wurtzite-derived WZn3N4, Ta(W) by a hydrogen-like model (on r2SCAN's band mass) (remark: a hydrogen-like estimate) -> energy of the defect's acceptor level (E_VBM = 0) 0.12 eV, deepest defect level measured from the nearest band edge 0.12 eV
SnCdMg14 (space group P-6m2) by r²SCAN -> bulk elastic modulus 42 GPa
CuMg2InS4 (space group Pmn21) by HSE -> calculated lowest direct bandgap 2.44 eV, calculated electronic band gap Eg with SOC included 2.43 eV
ZnPtZr (space group Cmcm) by r²SCAN -> formation energy from the elements -0.9 eV atom⁻¹
Bi2TeS2 (space group R3m) by HSE -> calculated lowest direct bandgap 1.15 eV, calculated electronic band gap Eg with SOC included 0.31 eV
SnZnCu2Te3Se (space group Cm) by r2SCAN+rVV10 -> G-modulus 24 GPa, elastic modulus (E) 64 GPa
YS2 (space group C2/m), (201) surface by r²SCAN -> surface energy 0.5 J/m²
MoOsBe4 (space group F-43m) by r²SCAN -> bulk elastic modulus 232 GPa